Computed values

| compound | symmetry | case | theory | remark | result |
|---|---|---|---|---|---|
| In-Ga-Zn oxide (amorphous, 1:4:1 metal atomic ratio) | - | Ga atom (bonded to 4 O; 3.73 Å from the defect) at an O vacancy (charge +2; the missing O was bonded to 2 Ga and 1 Zn; nearest metals Ga at 2.0 Å, Ga at 2.3 Å, Ga at 2.6 Å, Zn at 2.7 Å and In at 3.4 Å) | r²SCAN | not checked against measurements; a learned potential made the glass; includes a lasting rearrangement of the glass; without the cell's charged background, about 0.2 eV higher per unit of positive charge; with the core hole its sign may differ | Ga 1s binding energy shift without final-state effects, relative to the Ga average in the defect-free film 0.10 eV; initial-state gallium 1s core-electron binding energy minus that of the same atom without the defect 0.21 eV |
| otherwise adsorbate-free Si<sub>0.5</sub>Ge<sub>0.5</sub>(001) 2×1 surface, epitaxially strained to Si (−2.0%) | - | reaction SiHCl* → SiCl* + H* (decomposition of an adsorbed fragment; the group's H moves to a surface Si atom that is two bonds from its site) bridging the two atoms of one dimer (Si and Si), in-plane supercell area 2.36 nm² | transition-state theory on HSE06-D3(BJ)//r2SCAN+rVV10 | r2SCAN+rVV10 missed its lab check on barriers; one random arrangement of the alloy | log10 of the rate constant in s⁻¹ at 400 °C 3.6; log10 of the rate constant in s⁻¹ at 600 °C 5.8; log10 of the rate constant in s⁻¹ at 800 °C 7.2; log10 of the rate constant in s⁻¹ at 1000 °C 8.2 |
| GaAlAs<sub>2</sub> in the P-4m2 structure with 12.5% Be occupancy of the Al sublattice (1.4×10²¹ cm⁻³) | - | ordered alloy, neutral dopants in a periodic supercell, undoped r2SCAN lattice parameters, without SOC | LAK on r2SCAN geometries | the same calculation in HSE06 missed its lab check | calculated change in the gap between the host-like VBM and CBM on doping -0.071 eV |
| Si diffusion along the coincidence interface of Mo(001) with TiN(001) | - | 8:9 lattice match, 45° rotation, strains of -0.7% and -0.7% in TiN | r²SCAN | this method missed its lab check; an idealized interface | E<sub>m</sub> of the Si–vacancy complex on Mo sites, ∥ [010] 2.74 eV; E<sub>m</sub> of the Si–vacancy complex on Mo sites, ∥ [-100] 2.74 eV; silicon interstitial or interstitialcy migration barrier in the [010] direction 2.40 eV; silicon interstitial or interstitialcy migration barrier in the [-100] direction 2.40 eV |
| a free-standing (111) film of 10 cation layers cut from polar orthorhombic (Pca21) HfO2 | - | polar axis c, with 1 × (F⁻ added on the positive face and O replaced by F on the negative face) per 45 Å² cell | r2SCAN+rVV10 | not checked against measurements | layer-resolved ECoN, cation layer 1 from the positive (P+) polar surface 5.8; layer-resolved ECoN, cation layer 2 from the positive (P+) polar surface 6.8; layer-resolved ECoN, cation layer 3 from the positive (P+) polar surface 6.8; layer-resolved ECoN, cation layer 4 from the positive (P+) polar surface 6.8; layer-resolved ECoN, cation layer 5 from the positive (P+) polar surface 6.8; layer-resolved ECoN, cation layer 6 from the positive (P+) polar surface 6.8 |
| In-Ga-Zn oxide (amorphous, 10:1:1 metal atomic ratio) | - | O atom (bonded to 3 In and 1 Zn; 3.05 Å from the defect) at an O vacancy (charge +2; the missing O was bonded to 2 In and 1 Ga; nearest metals Ga at 2.1 Å, In at 2.4 Å, In at 2.4 Å, Zn at 2.9 Å and In at 3.5 Å) | HSE06 on r2SCAN geometries | such values missed their lab check; a learned potential made the glass | C_Q(¹⁷O) 4.33 MHz |
| reaction 3 MoO2Br2(g) + 8 HCOOH(g) → Mo(s) + 2 MoOBr3(g) + 8 CO2(g) + 4 H2(g) + 4 H2O(g) | - | - | ωB97M(2) with measured sublimation enthalpies | the same calculation in ωB97M-V missed its lab check | heat of reaction at 298 K (ΔH) -1.35 eV |
| amorphous InGaZnO4 (cooled at 270 K/ps) | - | Zn atom (bonded to 4 O; 3.78 Å from the defect) at an O vacancy with one H 4.0 Å away (charge +1; as H on metal; the missing O was bonded to 1 In and 2 Zn; the metals nearest to the vacant site are Zn at 1.8 Å, In at 2.2 Å, Zn at 2.3 Å, In at 2.8 Å and Ga at 3.1 Å) | HSE06 on r2SCAN geometries | such values missed their lab check; a learned potential made the glass; includes a lasting rearrangement of the glass | ⁶⁷Zn NMR quadrupolar coupling parameter C_Q 32.2 MHz |
| gaseous AlI | - | name: aluminium monoiodide | binary-encounter-Bethe (BEB) theory on G0W0 levels//ωB97X-D3(BJ) | not checked against measurements | electron-impact TICS at 70 eV 9.34 Å²; electron-impact TICS at 100 eV 8.29 Å²; electron-impact TICS at 200 eV 5.79 Å²; electron-impact TICS at 500 eV 3.08 Å²; electron-impact TICS at 1000 eV 1.79 Å² |
| clean (100) face of germanium with p(2×2)-ordered buckled dimers | - | band of the C-H stretch of CH3 bonded to N (the highest in wavenumber of 3 such; 3 modes per cell) at the reacting site after the step Hf(NMe2)4 → Hf(NMe2)3* + NMe2*, 1.3 nm² per periodic cell | r2SCAN+rVV10 | the product may have lower forms | intensity-weighted band center in the harmonic approximation 2971 1/cm; Morse-corrected vibrational frequency 2835 1/cm; ν̃_harm with H replaced by ²H 2191 1/cm |
| gaseous SnF(dmamp) | - | name: (1-dimethylamino-2-methyl-2-propoxo)fluorotin | G0W0@ωB97X-D3(BJ)//ωB97X-D3(BJ) | not checked against measurements | E<sub>B</sub> of occupied level 2 (numbered from the HOMO, degenerate levels grouped) 9.4 eV; E<sub>B</sub> of occupied level 3 (numbered from the HOMO, degenerate levels grouped) 10.1 eV; E<sub>B</sub> of occupied level 4 (numbered from the HOMO, degenerate levels grouped) 11.1 eV; E<sub>B</sub> of occupied level 5 (numbered from the HOMO, degenerate levels grouped) 12.4 eV; E<sub>B</sub> of occupied level 6 (numbered from the HOMO, degenerate levels grouped) 12.6 eV; E<sub>B</sub> of occupied level 7 (numbered from the HOMO, degenerate levels grouped) 13.0 eV |
| HCOO adsorbed on Ru(0001) already carrying 4.9 C<sub>2</sub>H<sub>5</sub> adsorbates per square nanometre | - | slab cell with a surface area of 1.02 nm² | RPBE//rev-vdW-DF2 | the same calculation in rev-vdW-DF2 missed its lab check on clean surfaces; the layer has a lower arrangement that the search missed; the search may have missed a lower arrangement of the layer | E<sub>form</sub> (ref. H<sub>2</sub>O(g), CH<sub>4</sub>(g), H<sub>2</sub>(g)) 1.76 eV; change in E<sub>ads</sub> with respect to the pristine surface (positive = less strongly bound) 0.19 eV |
| wurtzite cadmium sulfide | - | Pt<sub>i</sub> | r2SCAN+rVV10 | - | net atomic charge of Pt from Bader analysis, defect charge state +2 0.23 e; net atomic charge of Pt from Bader analysis, defect charge state +1 -0.10 e; net atomic charge of Pt from Bader analysis, defect charge state 0 -0.30 e |
| wurtzite AlN | P63mc | Sc on Al's site next to interstitial N, charge +2, C1 but nearly Cs symmetry, local vibrational mode: the only one, mainly a stretch of N-N | r²SCAN | - | mode kinetic energy fraction on the defect N 0.50; squared amplitude of the normalized mass-weighted eigenvector on one N atom at a distance of 1.19 Å from the defect N 0.49; polar angle θ of the displacement relative to c (defect N) 90 ° |
| gaseous La(NMe2)2(OH)⁺ | - | doublet, cation of: bis(dimethylamido)(hydroxo)lanthanum | ωB97X-D3(BJ) | - | net Hirshfeld charge on the La atom 1.07 e; Hirshfeld charge of the most electron-rich dimethylamido ligand -0.11 e; most positive Hirshfeld fragment charge of a dimethylamido (NMe2) ligand 0.33 e; Hirshfeld charge on the hydroxyl group -0.28 e; Hirshfeld spin population ρ<sub>spin</sub>(La) 0.01; min. Hirshfeld spin pop., single NMe2 ligand 0.04 |
| gas-phase ligand exchange SiH2I2 + Al(N(CH3)2)3 → SiHI2N(CH3)2 + AlH(N(CH3)2)2 | - | - | transition-state theory with Eckart tunneling on r2SCAN-D4//ωB97X-D3(BJ) | not checked against measurements; part of the path wasn't followed, so the barrier may be higher; a far lower saddle may exist; overstated, as the saddle lies below the reactants | log10 of the high-pressure-limit rate constant (cm³ molecule⁻¹ s⁻¹) at 100 °C -15.1; log10 of the high-pressure-limit rate constant (cm³ molecule⁻¹ s⁻¹) at 200 °C -15.2; log10 of the high-pressure-limit rate constant (cm³ molecule⁻¹ s⁻¹) at 300 °C -15.3; log10 of the high-pressure-limit rate constant (cm³ molecule⁻¹ s⁻¹) at 400 °C -15.3 |
| single H atom adsorbed on Os(0001) | - | - | r2SCAN+rVV10 | not checked against measurements | atomic adsorption energy with respect to the isolated atom (negative means binding) -2.956 eV |
| TiN(111), with a full layer of NH in the places of the next N | - | surface Ti atom (bonded to 3 N, and to O of the adsorbate; 0.7 Å above the adsorbate-free surface's top heavy atom) beside intact adsorbed OH, coverage 1.08 per nm² | r2SCAN+rVV10 | an idealized termination; a bond of the surface opens | bond length d(Ti-N) 1.91 angstrom; Ti–O bond length to the adsorbate 1.82 angstrom |
| amorphous InZnO_x (In/Zn = 1/2) | - | Zn atom (with a share of the trapped electrons; neighbours O at 1.96, 1.99 and 2.02 Å; nearest metal Zn at 2.49 Å; 4.01 Å from the defect) at interstitial H (charge -1; as a hydroxyl; nearest metals Zn at 2.5 Å, Zn at 2.6 Å, Zn at 2.6 Å, In at 2.7 Å and In at 2.7 Å) | HSE06 ΔSCF on r2SCAN geometries | not checked against measurements; a learned potential made the glass; it may ionize in a larger cell; metals trap two of the electrons, and in HSE06 such forms are almost never as stable as charge +1; includes a lasting rearrangement of the glass; without the cell's charged background, about 0.2 eV higher per unit of positive charge | Zn 2p core-level binding energy shift relative to the Zn average in the defect-free film -0.41 eV |
| TiSi<sub>2</sub> (titanium disilicide) | #70 | S on Si's site near Si on Ti's site, lattice parameters ordered a < b < c | r²SCAN | - | displacement of the S atom from the nearest ideal Si lattice site 0.14 angstrom |
| Ir (iridium) | #225 | random substitution of iridium by antimony, N<sub>defects</sub>/N<sub>sites</sub> = 12.0/100 | PBEsol | - | d<sub>min</sub>(Sb–Sb) 2.86 angstrom; shortest Sb–Ir distance 2.60 angstrom; d<sub>min</sub>(Ir–Ir) 2.61 angstrom |
| lone tantalum (Ta) atom on free-standing pristine monolayer 1H-WSe<sub>2</sub>, lattice stretched 4% in both in-plane directions | - | - | r2SCAN+rVV10 | this method missed its lab check; may not be converged | ΔE<sub>TS</sub> for atom permeation, referenced to the gas-phase atom -1.57 eV; E<sub>TS</sub> for penetration vs. bulk Ta 6.74 eV |
| near-interface Ge dangling bond with two Si and one Ge back-bonds at SiO<sub>2</sub> on strain-relaxed Si<sub>0.5</sub>Ge<sub>0.5</sub>(001) | - | 1.4 Å into the Si0.5Ge0.5 from interface 1, total charge +1, reaction: Ge-H + H on an anion → bare Ge + H2 | HISS + transition-state theory with a kT/h prefactor | one path at one site in one model; the same calculation in HSE06 missed its lab check | log10 of the reverse-reaction rate per second with zero-point vibrational energy correction, 125 °C 7.9; log10 of the reverse-reaction rate per second with zero-point vibrational energy correction, 400 °C 10.2 |
| clean GaSb(110) surface | - | etch step *SbH2 + *SbH → *Sb + SbH3(g) (SbH3 forming from SbH2 and a neighbouring SbH; once the site has reacted with 3 HBr), A<sub>cell</sub> = 1.58 nm² | RPBE//r2SCAN+rVV10 | not checked against measurements; the initial surface may have a lower form; the path doesn't form the gaseous product | activation energy E<sub>a</sub> 1.28 eV |